First-principles data

## orthorhombic Ca3SeSi2C (Cmmm)
TPSS results
remark: doubtful: it includes the strain energy of another functional's geometry
alloy formation enthalpy from the Cmmm parent compounds Ca3SeC3 and Ca3SeSi3: 4.725 meV per atom